Calculated properties

* α-SrGeO3, neutral O vacancy, 8f (0.05, 0.06, 0.9), under oxygen-rich growth conditions: r²SCAN energy of formation with atoms fixed at their unrelaxed positions 4.13 eV, total magnetic moment change ΔM 0.0 μ_B
* CaCuAs(0001) (P6_3/mmc, hexagonal), terminated by half a layer of Ca, with CuAs beneath: r²SCAN (remark: The ionisation energy lies outside the usual range, so it may be wrong) half the trace of the surface stress tensor (tensile positive) 0.0 N/m
* IrSbS (Pca21), (100) surface, ending in SbS over Ir, from the bulk band edges: HSE06 ionisation energy 5.9 eV
* TbCu4Ag(110) (F-43m, cubic), terminated by half a layer of Cu, with TbCu2Ag beneath: r²SCAN change in distance of the outermost Cu atoms from the slab midplane on relaxation -0.18 Å
* L11 PtCu (R-3m), (10-11) surface, ending in Pt over Cu: r²SCAN workfunction 5.2 eV
* double perovskite Sr2YSbO6(001), O-terminated, with 2 Sr beneath, from the bulk band edges: HSE06 ionisation energy 5.4 eV
* MnFe2B4(011) (Immm, orthorhombic), B-terminated, with Fe beneath: r²SCAN workfunction 5.1 eV
* PbSe(10-10) (P6_3mc, hexagonal), Se-terminated, with 2 Pb beneath, from the bulk band edges: r2SCAN+rVV10 conduction band minimum below the vacuum level 4.3 eV; vs expt.: PbSe (Fm-3m): electron affinity = 4.2 eV
* ZnGa2SiAs4 (I-42m, tetragonal), Ga vacancy, under the most favorable growth conditions for the defect: r2SCAN with HSE06 band edges (remark: further charges may be stable) midgap formation energy 2.03 eV
* rhodochrosite (MnCO3), (10-11) facet, terminated by half a layer of MnO2, with CO beneath, from the bulk band edges: r2SCAN+U conduction band minimum below the vacuum level 1.7 eV
* La2Al3Ge4 (Cmce), (010) surface, ending in Ge over Al: r²SCAN workfunction 5.1 eV
* powellite (CaMoO4), substitutional La impurity at the Ca site: r2SCAN with HSE06 band edges (remark: further charges may be stable) number of unpaired electrons in the +1 charge state 0.00, number of unpaired electrons in the 0 charge state 1
* ordered Mg0.5Zn0.5Se (P3m1, trigonal), substitutional Li impurity at the Mg site, under the most favorable growth conditions for the defect: r2SCAN+rVV10 with HSE06 band edges (remark: further charges may be stable) E_f(q = +1, EF = E_VBM) 1.45 eV, E_f(q = 0, EF = E_VBM) 1.01 eV, E_f(q = -1, EF = E_VBM) 1.57 eV
* ZnSnAs1.792P0.208 (I-42d), random alloy: HSE06 calculated energy gap including spin-orbit interaction 0.77 eV, calculated Eg bowing factor 0.08 eV
* La2MgGeO6 (R-3, rhombohedral), self-trapped hole: r²SCAN polaron binding energy 0.45 eV, height of the level above the top of the valence band 1.69 eV, lattice distortion energy 1.24 eV
* pseudowollastonite-type YSiO2N (C2/c, monoclinic), substitutional F impurity at the O site, 8f site at (0.14, 0.15, 0.2), most favorable growth conditions for the defect: r2SCAN with HSE06 band edges (remark: further charges may be stable; By its imaginary polar vibration the perfect crystal would distort at 0 K, and these numbers are for the undistorted form) E_f(q = +1, EF = E_VBM) -2.50 eV, E_f(q = 0, EF = E_VBM) 2.34 eV, E_f(q = -1, EF = E_VBM) 5.83 eV
* Ba4SrAu3(102) (Cc, monoclinic), Au-terminated, with Ba4SrAu2 beneath and, on the other side, Ba4SrAu2-terminated, with Au beneath: r²SCAN surface energy γ̄ (mean of top and bottom surfaces) 0.47 J/m², mean direction-averaged surface stress (tensile positive) 0.3 N/m
* TeSeO4 (Cc, monoclinic), substitutional Cl impurity at the O site, site 4a: 0.5 0.25 0.82: r2SCAN with HSE06 band edges zero-phonon transition energy for electron capture by the q = 0 defect 2.23 eV, relaxation energy for electron capture in charge state 0 1.67 eV
* cassiterite (SnO2), N–Ta complex (N_{O}–Ta_{Sn}): HSE06 (remark: N_O–Ta_Sn(+6) may not be converged; the host may rearrange around N_O–Ta_Sn(+6)) total spin moment for q = +6 0 μ_B
* alpha-BeI2 (Ibam, orthorhombic), I vacancy: r2SCAN+rVV10 with HSE06 band edges spectral width of the emission at room temperature (h⁺ capture, initial q = 0) 0.73 eV
* SrCuSbOSe2 (P2_1/m, monoclinic), substitutional N impurity at the Se site, Wyckoff site 2e at 0.58, 0.25, 0.71, growth conditions giving the lowest defect formation energy: r2SCAN with HSE06 band edges midgap formation energy 2.16 eV
* B-Ta2O5 (C2/c), interstitial Ta, in the growth that favours it most: r2SCAN with HSE06 band edges (remark: further charges may be stable) E_f(q = -1, EF = E_VBM) 6.38 eV
* molybdenite (MoS2) (P6_3/mmc, hexagonal), S self-interstitial, under the most favorable growth conditions for the defect: r2SCAN+rVV10 with HSE06 band edges (remark: further charges may be stable; The perfect crystal gains by a distortion that a defect or a carrier set off in another calculation, so it is probably unstable at 0 K, and these numbers are for the undistorted form) midgap formation energy 2.72 eV
* wurtzite AlN (P6_3mc, hexagonal), substitutional Y impurity at the Al site: r²SCAN (remark: at or just beyond a band edge in HSE06) (0/−) CTL above the VBM 5.24 eV
* AgCdInSe3 (Cm, monoclinic), substitutional Co impurity at the In site, under the most favorable growth conditions for the defect: r2SCAN+rVV10 with HSE06 band edges E_f(q = 0, EF = E_VBM) 0.95 eV, E_f(q = -1, EF = E_VBM) 1.13 eV
* monoclinic As2Se3 (P21/c), As on Se's site, site 4e at 0.13 0.62 0.6, in the growth that favours it most: r2SCAN+rVV10 with HSE06 band edges (remark: further charges may be stable) E_f(q = +1, EF = E_VBM) 0.12 eV, E_f(q = 0, EF = E_VBM) 0.87 eV, E_f(q = -1, EF = E_VBM) 1.84 eV
* CuBO2 (I-42d, tetragonal), substitutional Cl impurity at the O site, under the most favorable growth conditions for the defect: r2SCAN with HSE06 band edges E_f(q = +1, EF = E_VBM) 2.18 eV, E_f(q = 0, EF = E_VBM) 5.02 eV
* Cu3NbSe2S2 (Cmm2, orthorhombic), substitutional F impurity at the Se site, under the most favorable growth conditions for the defect: r2SCAN with HSE06 band edges E_f(q = +1, EF = E_VBM) 0.76 eV, E_f(q = 0, EF = E_VBM) 2.27 eV, E_f(q = -1, EF = E_VBM) 4.53 eV
* Mg3Al2Si3O12 (Ia-3d), Al on Si's site, in the growth that favours it most: r2SCAN with HSE06 band edges (remark: further charges may be stable) midgap formation energy 0.04 eV
* Sr2Sc2(B2O5)(BO3)2 (P-1, triclinic), substitutional Mg impurity at the Sc site: r2SCAN with HSE06 band edges (remark: further charges may be stable) (0/−) CTL above the VBM 1.72 eV, (0/−) CTL below the CBM 4.75 eV
* Cu2CdSiTe2Se2 (Fmm2, orthorhombic), substitutional F impurity at the Te site: r2SCAN+rVV10 with HSE06 band edges (+/−) CTL above the VBM 0.94 eV, (+/−) CTL below the CBM 0.25 eV
* LiErSe2(10-17) (R-3m, rhombohedral), terminated by half a layer of Li, with Se beneath: r²SCAN (remark: 4f levels left out) half the trace of the surface stress tensor (tensile positive) 0.3 N/m